Crystal & Space group & Case & Functional & Remark & Result \\
\hline
aqueous oxidation of the Si-Sb bond of SiH2(OH)-SbH2 (a cluster model of antimony-doped silicon) by H2O2 & - & 3 extra explicit H2O, [etchant] = 1 M, multistep oxidation pathway & DLPNO-CCSD(T)/CBS//B3LYP-D4 plus ωB97M-V/SMD solvation & this method missed its lab check & Gibbs free energy of association of the separated reactants into the reactant complex at 25 °C 26.8 kJ/mol; ΔG(INT1, adduct) at 25 °C relative to separated reactants 82.7 kJ/mol; ΔG‡(TS2) with respect to the separated reactants for Si–Sb bond scission at 25 °C 85.1 kJ/mol; free energy of intermediate 2, with the bond cleaved and a new group on the centre, relative to the isolated reactants at 25 °C 74.4 kJ/mol; Gibbs energy of the third transition state relative to the separated reactants (Sb-O forms, O-O breaks and H transfer, 25 °C) 88.0 kJ/mol; relative free energy of the product complex (PC) at 25 °C, with the sum of the isolated reactants set to zero -411.7 kJ/mol \\
silicon atom adsorbed on the Al termination of Al$_{3}$Ta(110) & - & Si areal density 1.4 nm⁻², minimum-energy site & rev-vdW-DF2 & metastable, as a structure with a displaced host atom lies lower & height of Si relative to the top atomic plane of the clean surface 1.06 Å; Si–Al NN distance 2.47 Å; Si Bader charge -1.23 e \\
amorphous SiO$_{2}$ with a methylated surface, used as a model of SiOCH, having 2.8 Si-CH$_{3}$ and 1.4 OH per square nanometer & - & inhibitor layer of CF3COOH (bound by CF3COOH + OH* → C2O2F3* + H2O), 1.45 nm² periodic slab model & rev-vdW-DF2//r²SCAN+rVV10 & r2SCAN+rVV10 missed its lab check on layers' densities and losses; another form might fill its gaps; one patch of a glass that a learned potential made; the slab may have a lower form; this layer may not form & maximum coverage before sites run out or added molecules gain over 0.5 eV less than the first 0.7 molecules per nm² \\
BN* on Si-terminated PtSi(011) (setting with b < a < c) & - & - & rev-vdW-DF2 & - & net atoms-in-molecules (AIM) charge of the adsorbate -0.80 e; ΔWF on adsorption, 1.58 nm² per adsorbate 0.14 eV; highest harmonic vibrational frequency of the adsorbate 1483 cm⁻¹ \\
solid Ni(C12H28NP2Se2)2 (C12H28NP2Se2 has SMILES CC(C)P(=[Se])(N=P([Se-])(C(C)C)C(C)C)C(C)C) & - & crystal of discrete molecules packed in P-1, 2 f.u. in the primitive cell & rev-vdW-DF2 & - & mean r(Ni–Se) 2.376 Å; intermolecular d$_{min}$(C···C) 3.22 Å; smallest intermolecular C–H separation 2.74 Å; intermolecular d$_{min}$(H···H) 2.19 Å \\
free-standing α-Ga$_{2}$O$_{3}$(01-12) thin film (corundum, R-3c, 14 cation layers) & - & orientation given in the axes of a 5.0 × 5.0 × 13.4 Å cell, both faces clean & r²SCAN+rVV10 & the same calculation in HSE06 missed its lab check; the k-mesh can miss a band edge & ionization energy (IE) from the bulk VBM to the mean vacuum level of the two faces 7.32 eV \\
WSi$_{2}$ & I4/mmm & solute Ni atoms, Δμ$_{i}$ ≤ 0 and vacancy E$_{f}$ ≥ 0 as the only bounds on the rich limits, no limits from other compounds & DFT (r2SCAN) & not checked against measurements; may not be converged with the cell's size; this route is in doubt & equilibrium E$_{a}$ for interstitial diffusion from the ground-state site, W-rich 5.00 eV; equilibrium E$_{a}$ for interstitial diffusion from the ground-state site, Si-rich 4.71 eV \\
gas-phase silylation TS for TiBr$_{4}$ + Si$_{2}$Cl$_{6}$ → Ti(SiCl$_{3}$)Br$_{3}$ + SiBrCl$_{3}$ & - & on the singlet potential energy surface & ωB97X-D3(BJ) & - & length of the forming Si–Br bond 2.40 Å; MBO(Si···Br) for the bond being formed 0.75 \\